## BaFeRhO6 (space group P312, #149)
DFT (r2SCAN) results
remark: doubtful
wavenumber of the lowest-lying optical phonon at the Brillouin zone centre (negative if imaginary): 89.55 cm^-1

## C40 CrSi2 (space group P6222, #180), -1% uniaxial strain along [0001]
DFT (r2SCAN) results
wavenumber of the lowest-lying optical phonon at the Brillouin zone centre (negative if imaginary): 210.5 cm^-1

## RbPbBi (space group P63mc, #186)
PET-MAD-S 1.6+D3(BJ) (machine-learned potential) results
wavenumber of the lowest-lying optical phonon at the Brillouin zone centre (negative if imaginary): 29.30 cm^-1

## LaAu4Ga3 (space group P4/mmm, #123)
PET-OMAD-S (machine-learned potential) results
wavenumber of the lowest-lying optical phonon at the Brillouin zone centre (negative if imaginary): 18.56 cm^-1

## KLiMnCl6 (space group P312, #149)
DFT (PBEsol) results
wavenumber of the lowest-lying optical phonon at the Brillouin zone centre (negative if imaginary): 42.91 cm^-1

## Mo2NiCo (space group P4/mmm, #123)
MACE-MPA-0 (machine-learned potential) results
wavenumber of the lowest-lying optical phonon at the Brillouin zone centre (negative if imaginary): 120.3 cm^-1

## cubic perovskite LaAlO3
DFT (PBEsol) results
wavenumber of the lowest-lying optical phonon at the Brillouin zone centre (negative if imaginary): 150.8 cm^-1

## Nb2Mn3Mo (space group R-3m, #166)
DFT (PBEsol) results
wavenumber of the lowest-lying optical phonon at the Brillouin zone centre (negative if imaginary): 134.4 cm^-1

## PtCu3Al6 (space group P3m1, #156)
PET-OMat-S (machine-learned potential) results
wavenumber of the lowest-lying optical phonon at the Brillouin zone centre (negative if imaginary): 67.46 cm^-1

## MgZn3Se3Te (space group Amm2)
PET-OMat-S (machine-learned potential) results
wavenumber of the lowest-lying optical phonon at the Brillouin zone centre (negative if imaginary): 46.66 cm^-1

## RuGe2 (space group P4/mmm, #123)
MACE-MPA-0 (machine-learned potential) results
wavenumber of the lowest-lying optical phonon at the Brillouin zone centre (negative if imaginary): 119.7 cm^-1

## La3IrCuNiAl3 (space group P-62m, #189)
PET-OMat-S (machine-learned potential) results
wavenumber of the lowest-lying optical phonon at the Brillouin zone centre (negative if imaginary): 63.39 cm^-1

## SrAgIn (space group P-62m)
DFT (PBEsol) results
wavenumber of the lowest-lying optical phonon at the Brillouin zone centre (negative if imaginary): 60.62 cm^-1

## Zr2FeN (space group P63/mmc, #194)
DFT (PBEsol) results
wavenumber of the lowest-lying optical phonon at the Brillouin zone centre (negative if imaginary): 53.75 cm^-1

## Sc3Pt2In (space group P4/mmm)
DFT (PBEsol) results
wavenumber of the lowest-lying optical phonon at the Brillouin zone centre (negative if imaginary): 52.34 cm^-1

## Gd2Si2O7 (space group C2/m, #12)
DFT (PBEsol) results
wavenumber of the lowest-lying optical phonon at the Brillouin zone centre (negative if imaginary): 75.61 cm^-1

## Co7Al (space group Fm-3m)
SevenNet-0 (machine-learned potential) results
wavenumber of the lowest-lying optical phonon at the Brillouin zone centre (negative if imaginary): 103.1 cm^-1

## Hf3Mn3Ru4Ir2 (space group P4/mmm, #123)
DFT (PBEsol) results
wavenumber of the lowest-lying optical phonon at the Brillouin zone centre (negative if imaginary): 89.64 cm^-1

## Li4SnS4 (space group I-42m, #121)
WC results
wavenumber of the lowest-lying optical phonon at the Brillouin zone centre (negative if imaginary): 80.95 cm^-1

## CoPdS2 (space group P-6m2, #187)
MACE-MPA-0 (machine-learned potential) results
wavenumber of the lowest-lying optical phonon at the Brillouin zone centre (negative if imaginary): 57.24 cm^-1

## Pb4CdTe5 (space group Immm, #71)
PET-OMat-S (machine-learned potential) results
wavenumber of the lowest-lying optical phonon at the Brillouin zone centre (negative if imaginary): -45.64 cm^-1

## V4WRu (space group P4/mmm, #123)
MACE-MPA-0 (machine-learned potential) results
wavenumber of the lowest-lying optical phonon at the Brillouin zone centre (negative if imaginary): 95.09 cm^-1

## Sr2RhCdN (space group P4/mmm)
MACE-MPA-0 (machine-learned potential) results
wavenumber of the lowest-lying optical phonon at the Brillouin zone centre (negative if imaginary): 24.41 cm^-1

## Ga2Al4Sb3As3 (space group P3m1, #156)
DFT (PBEsol) results
wavenumber of the lowest-lying optical phonon at the Brillouin zone centre (negative if imaginary): 27.18 cm^-1

## Pd2P (space group Cmc21, #36)
DFT (PBEsol) results
wavenumber of the lowest-lying optical phonon at the Brillouin zone centre (negative if imaginary): 55.18 cm^-1

## CaF2-type NiSi2, -0.75% biaxial strain in the (001) plane
DFT (r2SCAN) results
wavenumber of the lowest-lying optical phonon at the Brillouin zone centre (negative if imaginary): 319.6 cm^-1

## β-CuCNS (space group P63mc, #186), -2.4% uniaxial strain along [1-100], other dimensions held
DFT (PBEsol) results
wavenumber of the lowest-lying optical phonon at the Brillouin zone centre (negative if imaginary): 20.17 cm^-1
direction-averaged optical dielectric constant: 5.088
orientationally averaged refractive index in the long-wavelength limit: 2.256

## RbTiPO5 (space group Pna21, #33)
DFT (PBEsol) results
wavenumber of the lowest-lying optical phonon at the Brillouin zone centre (negative if imaginary): 50.20 cm^-1
direction-averaged optical dielectric constant: 3.765
orientationally averaged refractive index in the long-wavelength limit: 1.940
observed: refractive index = 1.9029 (single crystal, at 577 nm, greatest principal value, 298 K)

## MnRh2Sb (space group I4/mmm)
SevenNet-0 (machine-learned potential) results
remark: doubtful: it relaxed to a cell whose proportions differ from the given one's by over 8%
wavenumber of the lowest-lying optical phonon at the Brillouin zone centre (negative if imaginary): 71.35 cm^-1

## TiTaWCo (space group F-43m, #216)
DFT (PBEsol) results
wavenumber of the lowest-lying optical phonon at the Brillouin zone centre (negative if imaginary): 178.7 cm^-1

## Ba3As2N (space group P-62m, #189)
PET-OMat-S+D3(BJ) (machine-learned potential) results
wavenumber of the lowest-lying optical phonon at the Brillouin zone centre (negative if imaginary): 31.05 cm^-1

## MgCd3SeTe3 (space group P3m1)
DFT (PBEsol) results
wavenumber of the lowest-lying optical phonon at the Brillouin zone centre (negative if imaginary): 25.86 cm^-1
optical absorption threshold at 10 per micron: 2.353 eV
optical reflectance for 589 nm light: 26.96 %
real part of the complex refractive index at 589 nm: 3.107
589 nm extinction coefficient: 0.383
real part of the complex refractive index at 193 nm: 1.459